First-principles data

Formula, Symmetry, Functional, Mean atomic volume [Å³/atom]
Hg3CdAs2I2, Pmc21, r²SCAN+rVV10, 33